{"compound": "monoclinic Ir2La5O12", "space_group": "C2/m", "system": "neutral oxygen-site vacancy (site 1 of 4), 38-atom supercell, elemental reference states", "method": "r2SCAN", "defect formation enthalpy ΔHf [eV]": 3.35}
{"compound": "PdNi6", "space_group": "R-3m", "method": "MACE-MPA-0 (machine-learned potential)", "single-crystal elastic constant C44 [GPa]": 79.95, "Voigt-Reuss-Hill Poisson ratio ν_VRH": 0.311, "polycrystalline longitudinal elastic wave velocity vl [km s⁻¹]": 5.918, "transverse sound velocity vt of the polycrystalline aggregate [km s⁻¹]": 3.101, "θD from elastic constants [K]": 454.9}
{"compound": "Mn4IrPt3Sn4", "space_group": "P-43m", "method": "PET-OMat-S (machine-learned potential)", "Voigt–Reuss–Hill shear modulus [GPa]": 23.82, "Young's modulus E in the Hill approximation [GPa]": 66.60, "Γ-point frequency of the computational cell's topmost phonon branch [cm-1]": 189.6, "energy relative to the composition-weighted average of MnPtSn and MnIrSn in their F-43m forms [meV per atom]": 3.846, "Voigt-Reuss-Hill Poisson ratio ν_VRH": 0.398, "polycrystalline longitudinal elastic wave velocity vl [km s⁻¹]": 3.703}
{"compound": "Cr4SnSe8", "space_group": "F-43m", "system": "neutral Sn-on-Cr antisite, 26-atom cell", "method": "LDA", "mean density of states in a window of roughly ±0.4 eV centred on EF [states/eV per atom]": 0.299, "degree of spin polarisation around EF [%]": 41.90, "total spin magnetic moment of the cell [Bohr magnetons]": 19.75, "highest spin moment of any atom [Bohr magnetons]": 3.192}
{"compound": "tetragonal ScYAs", "space_group": "P4/nmm", "method": "PET-MAD-S 1.6 (machine-learned potential)", "single-crystal elastic constant C44 [GPa]": 62.01, "Voigt-Reuss-Hill Poisson ratio ν_VRH": 0.201, "polycrystalline longitudinal elastic wave velocity vl [km s⁻¹]": 5.447, "transverse sound velocity vt of the polycrystalline aggregate [km s⁻¹]": 3.333, "θD from elastic constants [K]": 388.8}
{"compound": "monoclinic GeCu2O4", "space_group": "C2/c", "method": "MGGAC", "computed largest energy gap near the Fermi level [eV]": 1.371, "computed electronic gap between occupied and empty levels [eV]": 1.371}
{"compound": "tetragonal Cu2AgCl4", "space_group": "P-42m", "system": "substitutional cadmium impurity at the copper site, on 1 of 8 sublattice sites", "method": "HSE06", "remark": "doubtful: it includes the strain energy of another functional's geometry", "ΔE_sub [eV]": -2.08}
{"compound": "(1 0 0) tetragonal Pb2OF2 surface", "space_group": "P42/nmc", "system": "d_slab = 8.2 Å", "method": "HSE06", "computed energy band gap [eV]": 4.57}
{"compound": "HfNbTi3C5", "space_group": "I4mm", "system": "(110) surface, 4.4 Å film", "method": "r2SCAN", "mean nearest-neighbour distance [angstrom]": 2.120, "z_max − z_min of the slab's atomic positions [angstrom]": 2.263, "minimum nearest-neighbour distance [angstrom]": 2.075}
{"compound": "SnGe", "space_group": "Cm", "system": "As substituting for Ge (next to 2 Ge and 2 Sn), 1 in 18", "method": "PBEsol+D3(BJ)", "remark": "doubtful: it includes the strain energy of another functional's geometry", "ΔE_sub [eV]": 0.30}
{"compound": "triclinic Al3Ga2AsSb4", "space_group": "P1", "system": "substitutional phosphorus impurity at the antimony site (site 2 of 4), on 1 of 12 sublattice sites", "method": "r2SCAN", "lattice parameter a [angstrom]": 4.256, "b-axis length [angstrom]": 6.003, "lattice parameter c [angstrom]": 11.26, "mean distance between the dopant and its 4 nearest neighbours [angstrom]": 2.427, "relative change in mean atomic volume [%]": -2.388}
{"compound": "orthorhombic Cu2SiSeTe2", "space_group": "Cmc21", "method": "r2SCAN", "CBM effective mass [m_e]": 0.44}